Computed values

Formula	System	Theory	Remark	Total on-site magnetic moment of the departing fragment's atoms at 15.32 fs [μB]	Total on-site magnetic moment of the departing fragment's atoms at 31.73 fs [μB]	Total on-site magnetic moment of the departing fragment's atoms at 49.63 fs [μB]	Total on-site magnetic moment of the departing fragment's atoms at 70.63 fs [μB]	Total on-site magnetic moment of the departing fragment's atoms at 94.74 fs [μB]	Total on-site magnetic moment of the departing fragment's atoms at 125.02 fs [μB]
(-111) facet of monoclinic HfO₂, bare before replacement of O by 2 Cl at 0.8 nm⁻²	recoil ejection of HfCl2 from the surface, kick along the outward normal to the group HfCl2 as a whole with ligands that it shared with its neighbours, which has 5 Hf-O and 3 Cl-Hf bonds to the surface and whose Hf lies 1.77 Å below the highest atom, 1.31 nm² cell at 0 K, one trajectory after a recoil of 17.1 eV, the departing fragment being the kicked atoms with any ligands that hung on them, less any that have broken away	r2SCAN molecular dynamics	may be off, as the trajectory didn't conserve energy well	0.00	0.00	0.00	0.00	0.00	0.00